Compound; Space group; Case; Theory; Remark; Surface energy [J/m²]
CoPdSi (100); P4/nmm, #129; 3.5-Å-thick slab; HSE06; doubtful: it includes the strain energy of another functional's geometry; 1.4
TiIrCoGe (100); I-4m2, #119; 5.8-Å-thick slab; mBEEF; doubtful: it includes the strain energy of another functional's geometry; 2.5
Cd3O2Cl2 (001); P2_1/c, #14; 8.9-Å-thick slab; LDA; doubtful: it includes the strain energy of another functional's geometry; 0.8
In3PAs2 (100); I-4m2, #119; 4.3-Å-thick slab; r2SCAN; -; 0.5
Pt3Si; Pnma; (100) surface, 5.5 Å film; HSEsol; doubtful: it includes the strain energy of another functional's geometry; 2.1
Ti8Nb (110); I4/mmm, #139; 6.1-Å-thick slab; PET-OMAD-S (machine-learned potential); -; 1.6
Mg4CuO5 (110); I4/mmm, #139; 4.2-Å-thick slab; r2SCAN; -; 1.0
SrPtGa (11-20); P-6m2, #187; 4.3-Å-thick slab; r2SCAN; -; 0.8
PtCu2 (11-20); P-3m1, #164; 8.0-Å-thick slab; HSE06; doubtful: it includes the strain energy of another functional's geometry; 1.9
ScAu4; I4/m; (001) surface, 8.1 Å film; optB86b-vdW; doubtful: it includes the strain energy of another functional's geometry; 1.6
YPt2Cu (100); I4/mmm, #139; 10.2-Å-thick slab; HSE06; doubtful: it includes the strain energy of another functional's geometry; 1.6
Fe4CoAl2 (0001); R-3m, #166; 17.3-Å-thick slab; SevenNet-0 (machine-learned potential); -; 2.7
Au3Ge2 (010); P-1, #2; 5.3-Å-thick slab; PBEsol; -; 0.6
Na2MgSnSe4; I-4; (100) surface, 17.2 Å film; PET-OMAD-S (machine-learned potential); doubtful: the cells may differ in a second way, such as a distortion that only some of them made, so their differences needn't come from the stated change; 0.3
TiRh2Sn (100); I4/mmm, #139; 6.1-Å-thick slab; r2SCAN+SOC; doubtful: it includes the strain energy of another functional's geometry; 2.0
ZrNiSi (11-20); P6_3mc, #186; 4.0-Å-thick slab; PBEsol; -; 2.4
La6SbTe3S2 (010); C2/m, #12; 13.0-Å-thick slab; r2SCAN; -; 0.9
BaAu2GeTe4 (010); I222, #23; 4.0-Å-thick slab; optPBE-vdW; doubtful: it includes the strain energy of another functional's geometry; 0.3
ordered W0.5Mo0.5Ge2 (010); Cmmm, #65; 4.1-Å-thick slab; r2SCAN+SOC; -; 1.5
Zr6NbRh5; Immm; (001) surface, 20.6 Å film; PET-OMat-S (machine-learned potential); -; 1.4
Cs2PdTeO6 (11-20); P-3m1, #164; 12.8-Å-thick slab; PBEsol; -; 0.2
HfRuSi (100); Pnma, #62; 6.4-Å-thick slab; HSE06; doubtful: it includes the strain energy of another functional's geometry; 2.9
MgIr2In (110); Fm-3m, #225; 6.7-Å-thick slab; optB88-vdW; doubtful: it includes the strain energy of another functional's geometry; 1.9
YHfCu4 (110); P4/mmm, #123; 9.4-Å-thick slab; r2SCAN+SOC; doubtful: it includes the strain energy of another functional's geometry; 1.3
Ni3InBi; P-6m2; (11-20) surface, 4.3 Å film; LDA; doubtful: it includes the strain energy of another functional's geometry; 1.0
Pt4Cu5Al (001); P-1, #2; 11.5-Å-thick slab; PBEsol; -; 2.1
Ta2WMn; Pmma; (001) surface, 8.8 Å film; MACE-MPA-0 (machine-learned potential); -; 3.0
Li2TlCl3 (010); Immm, #71; 5.1-Å-thick slab; LDA; doubtful: it includes the strain energy of another functional's geometry; 0.2
TaPd3; Pmmn; (001) surface, 4.8 Å film; r2SCAN+SOC; -; 1.8
Ca4Au2Ge; R-3m; (10-11) surface, 8.6 Å film; PET-OMat-S (machine-learned potential); -; 0.5
La2BiTe; I41/amd; (110) surface, 9.2 Å film; HISS; doubtful: it includes the strain energy of another functional's geometry; 0.9
Ta2CN (110); Cmc2_1, #36; 4.1-Å-thick slab; HISS; doubtful: it includes the strain energy of another functional's geometry; 3.0